Calculated properties

Within r2SCAN+rVV10, rhombohedral cesium actinium oxide CsAcO₂ (R-3m) is found to have a shear modulus of 31 GPa and a Young's modulus of elasticity of 80 GPa.